Computed values

Q: What does DFT (r2SCAN) give for MgSiF6 (I4/m)?
A: The total magnetic moment per atom is 0.00 μB per atom.

Q: What does DFT-PBE give for TlI-type AgCl (Cmcm)?
A: The total magnetic moment per atom is 0.00 μB per atom.

Task: estimate the PBE0 result for rubidium hafnium fluoride (Rb2HfF6) (P-3m1).
Answer: total magnetic moment per atom 0.00 μB per atom

Q: What does DFT (r2SCAN) give for SrAlSbTe4 (P6_3mc)?
A: The total magnetic moment per atom is 0.00 μB per atom.

Task: estimate the r2SCAN+U result for KMo2O5 (Cmmm).
Answer: total magnetic moment per atom 0.00 μB per atom

Task: estimate the DFT (r2SCAN) result for rubidium aluminum fluoride (RbAlF4) (P4/mmm).
Answer: total magnetic moment per atom 0.00 μB per atom

Q: What does r2SCAN+rVV10 give for RbLi2AsS4 (I-42m)?
A: The total magnetic moment per atom is 0.00 μB per atom.

Q: What does DFT (r2SCAN) give for half-Heusler LiZnAs (F-43m)?
A: The total magnetic moment per atom is 0.00 μB per atom.

Q: What does r2SCAN+U give for potassium nickel chromium fluoride (KNiCrF6) (P4mm)?
A: The total magnetic moment per atom is 0.00 μB per atom.

Task: estimate the r2SCAN+rVV10 result for LuAlCl6 (C2).
Answer: total magnetic moment per atom 0.00 μB per atom

Task: estimate the DFT (r2SCAN) result for europium magnesium niobium nitride (EuMg2NbN4) (Fmm2).
Answer: total magnetic moment per atom 0.75 μB per atom

Task: estimate the r2SCAN+rVV10 result for WTeBr4 (I4).
Answer: total magnetic moment per atom 0.00 μB per atom

Task: estimate the DFT-PBE result for yttrium mercury oxide (Y2HgO4) (Fd-3m).
Answer: total magnetic moment per atom 0.00 μB per atom

Q: What does r2SCAN+rVV10 give for SbCH3Cl2 (P2_1/m)?
A: The total magnetic moment per atom is 0.00 μB per atom.

Q: What does r2SCAN+rVV10 give for Zr2N2S (P-3m1)?
A: The total magnetic moment per atom is 0.00 μB per atom.

Q: What does DFT (r2SCAN) give for titanium tantalum nitride (TiTaN3) (R3c)?
A: The total magnetic moment per atom is 0.00 μB per atom.